Calculated properties

When Mg$_{4}$ZnSe$_{5}$ (R3m, #160) is calculated with r²SCAN, the lattice thermal conductivity along the a axis at room temperature from the Boltzmann transport equation with r2SCAN is 15.53 W m-1 K-1, the lattice thermal conductivity along the b axis at room temperature (BTE, r2SCAN) is 15.53 W m-1 K-1, the lattice thermal conductivity along [001] at room temperature obtained by solving the BTE with r2SCAN force constants is 11.01 W m-1 K-1, the Λ at κ$_{cum}$/κ$_{L}$ = 0.5 (r2SCAN phonon BTE, 300 K) is 72.2 nm, the average LTC at room temperature excluding isotope scattering, from r2SCAN Boltzmann transport calculations is 15.02 W m-1 K-1 and the four-phonon contribution to the total scattering rate of heat-carrying phonons at room temperature (r2SCAN) is 14.7 %. We ran r²SCAN+rVV10 on Ac2Cu (C2/m) and found that its crystallographic density D$_{x}$ is 8.70 g cm⁻³, its energy relative to the most stable decomposition products is 31 meV/atom, its cohesive energy per atom is 4.00 eV atom⁻¹ and its density of states at the Fermi level is 0.94 per eV per atom. When LuMoO$_{4}$ (P$\bar{1}$, #2) (temperature: 300) is calculated with r²SCAN, the lattice thermal conductivity along [001] at room temperature obtained by solving the BTE with r2SCAN force constants is 6.13 W m-1 K-1. When AuInSe2 (I-42m) is calculated with r²SCAN, the modulus of elasticity in shear is 9 GPa and the modulus of elasticity is 23 GPa. When ZrCuSiAs (P4/nmm) is calculated with r²SCAN, the electrical resistivity due to phonon scattering at room temperature in the direction of highest conductivity (r²SCAN plus any spin-orbit coupling correction) is 13.48 μΩ·cm. We ran Boltzmann equation in r²SCAN+U on BaAg$_{2}$O$_{4}$ (I4$_{1}$/a, #88) and found that its off-diagonal share of the phonon thermal conductivity at room temperature in an r2SCAN+U BTE calculation is 2.70 %, its κ$_{lat}$ anisotropy ratio (max/min) at room temperature from BTE calculations using r2SCAN with a Hubbard U correction is 1.07, its lowest directional κ$_{L}$ at room temperature (r2SCAN+U, phonon BTE) is 9.47 W m-1 K-1, its mean relative phonon linewidth at room temperature (r2SCAN+U) is 1.6 % and its κ$_{l}$,avg at room temperature from r²SCAN+U is 9.67 W m-1 K-1. We ran r²SCAN on the Ba$_{2}$CaCu$_{2}$HgO$_{6}$(101) surface (P4/mmm, #123) and found that its surface energy σ is 0.84 J/m^2. When KCu4Se3 (P4/mmm) is calculated with r²SCAN, the r2SCAN plasma frequency is 2.26 eV, the 300 K resistivity of 8-nm-wide square nanowires calculated with the r²SCAN functional is 86.8 μΩ·cm, the phonon-limited resistivity at 77 K from the Ziman formula (r2SCAN) is 17.72 μΩ·cm, the Drude relaxation time at room temperature (r2SCAN) is 11.7 fs, the temperature coefficient of the phonon-limited resistivity at room temperature in r2SCAN is 0.343 % per K and the maximum-to-minimum directional resistivity ratio from the r²SCAN functional is 4.47. When CaAu (Cmcm) is calculated with r²SCAN+rVV10, the crystallographic density D$_{x}$ is 7.95 g cm⁻³, the energy relative to the most stable decomposition products is -41 meV/atom, the cohesive energy per atom is 3.82 eV atom⁻¹ and the density of states at the Fermi level is 0.63 per eV per atom. When Ho$_{5}$BeS$_{4}$ (I4/m, #87) is calculated with r²SCAN (remark: 4f moments left out), the net spin moment is 0.00 μB/atom. We ran r²SCAN on Ba$_{2}$TaO$_{4}$ (I4/mmm, #139) and found that its modulus of elasticity in shear is 57 GPa and its modulus of elasticity is 148 GPa. When Sc6Co2In (Immm) is calculated with r²SCAN, the crystallographic density D$_{x}$ is 4.56 g cm⁻³, the energy relative to the most stable decomposition products is 18 meV/atom, the cohesive energy per atom is 4.28 eV atom⁻¹ and the density of states at the Fermi level is 0.75 per eV per atom. When Mg4ZnO5 (C2/m) is calculated with r²SCAN+rVV10, the modulus of elasticity in shear is 122 GPa and the modulus of elasticity is 298 GPa. When V2Mn3Ga (Cmmm) is calculated with r²SCAN, the crystallographic density D$_{x}$ is 6.80 g cm⁻³, the energy relative to the most stable decomposition products is 3 meV/atom, the cohesive energy per atom is 3.93 eV atom⁻¹ and the density of states at the Fermi level is 0.40 per eV per atom. We ran r²SCAN on Ba$_{4}$ZnO (Cmcm, #63) and found that its maximum local magnetic moment is 0.25 μ_B, its net magnetization is 0.00 T and its Fermi-level spin polarization magnitude is 0.00 %. When GeSe$_{2}$ (I$\bar{4}$2d, #122) is calculated with G₀W₀@r²SCAN (with r²SCAN's spin-orbit coupling added), the theoretical direct bandgap E$_{g}$,dir (G0W0 with SOC) is 3.06 eV and the theoretical minimum direct gap minus fundamental gap from G0W0 with spin-orbit coupling is 0.05 eV.